First-principles data

Compound & Space group & System & Functional & Result \\
\hline
HfTa2Nb3N6 & P-6m2 & neutral Hf_Ta, 48-atom host supercell & HSE06 & density of states within about 0.4 eV of the Fermi level 0.154 states/eV per atom \\
Ni2InBi & P-6m2 & - & r2SCAN+SOC & density of states within about 0.4 eV of the Fermi level 0.595 states/eV per atom \\
HfZr2CN2 & I4/mmm & Si substituting for C, 1 in 5 & rev-vdW-DF2 & density of states within about 0.4 eV of the Fermi level 0.282 states/eV per atom \\
TiW7 & Im-3m & neutral V_W (next to 2 Ti and 6 W), 32-atom host supercell & optB88-vdW & density of states within about 0.4 eV of the Fermi level 0.599 states/eV per atom \\
Co7Ni2AgCu2 & Cm & - & PBEsol & density of states within about 0.4 eV of the Fermi level 1.205 states/eV per atom; spin polarisation near the Fermi level -70.56 %; largest spin moment on one atom 1.702 μB \\
Cr12GaSn2 & I4/m & - & LDA & density of states within about 0.4 eV of the Fermi level 0.730 states/eV per atom \\
NbVCu2Ge4 & P4mm & neutral H_i, 32-atom host supercell & LDA & density of states within about 0.4 eV of the Fermi level 0.360 states/eV per atom \\
Pd3B & Pnma & - & vdW-DF2 & density of states within about 0.4 eV of the Fermi level 0.379 states/eV per atom \\